{"formula": "MgSn5", "sg": "P-62m", "case": "neutral Sn on the Mg site, supercell size: 36 atoms", "xc": "r2SCAN", "average outward displacement of the defect's nearest neighbors [Å]": 0.052, "largest displacement of a host atom [Å]": 0.058}
{"formula": "TaSnSSe3", "sg": "Pm", "xc": "LDA", "DOS within ~0.2 eV of EF [states/eV per atom]": 0.407}
{"formula": "ZrTa4C3", "sg": "P63/mmc", "xc": "PBEsol", "DOS within ~0.4 eV of EF [states/eV per atom]": 0.496}
{"formula": "V2W", "case": "(10-10) film, about 11 Å thick ({211} on the underlying cubic axes), with Cr for the outermost V", "xc": "HISS+SOC", "electron work function [eV]": 4.3}
{"formula": "TiIr2In", "sg": "I4/mmm", "xc": "PET-OMat-S (machine-learned potential)", "elastic constant C44 [GPa]": 94.58, "isotropic Poisson ratio (VRH)": 0.328}
{"formula": "Hf4SiC2", "sg": "P21/m", "case": "neutral Hf vacancy (16-fold site), 28-atom host supercell, chemical potentials taken from the elemental phases", "xc": "HSE06", "remark": "doubtful: it includes the strain energy of another functional's geometry", "E_form [eV]": 4.5}
{"formula": "BiTeS2O(101) slab", "sg": "P4/nmm", "case": "film 11.3 angstroms in thickness", "xc": "r2SCAN+rVV10", "surface energy [J/m^2]": 0.5}
{"formula": "CsK2At3", "sg": "P-3m1", "case": "(10-10) surface, 13.5 Å film", "xc": "HSE06", "mean nearest-neighbour distance [Å]": 3.549, "slab thickness between the outermost nuclei [Å]": 12.24, "closest atom–atom distance [Å]": 3.376}
{"formula": "Ti2VMoC4", "sg": "R3m", "xc": "HSE12s", "theoretical band-gap energy [eV]": 0.0}
{"formula": "Ca4GeS5", "case": "(100) thin film, roughly 9 angstroms thick, using the ordered phase's crystallographic axes, outermost calcium atoms replaced by lead", "xc": "AM05", "E_vac − E_CBM [eV]": 2.4}
{"formula": "Ba4Ca5", "sg": "I4/mmm", "case": "neutral Ca self-interstitial, supercell size: 27 atoms, chemical potential limit: Ca-rich", "xc": "PET-OMAD-S (machine-learned potential)", "E_form [eV]": 1.4}
{"formula": "SrHgO2", "case": "(11-20) thin film, thickness of about 12 Å, with substitution of the outermost Hg by Zn", "xc": "PBEsol", "mean nearest-neighbour distance [Å]": 2.037, "vertical distance between the top and bottom atoms [Å]": 9.194, "first-neighbor distance from a substitutional site to the film's host atoms [Å]": 1.755}